Computed values

Crystal	Case	Method	Remark	(+1/0) charge transition level above the a-Si3N4 VBM [eV]	Trap depth below the conduction band of amorphous Si3N4, +1/0 transition [eV]	(+1/0) charge transition level above the a-SiO2 VBM [eV]	Trap depth below the conduction band of amorphous SiO2, +1/0 transition [eV]
an O vacancy near the interface of SiO2 on Si3N4 (model 2)	3.2 Å into the amorphous SiO2 from interface 1, at a site bonded to 2 Si	HSE06 hybrid DFT	one site in one model; one charge is only metastable; this method missed its lab check	-0.67	5.11	2.04	5.43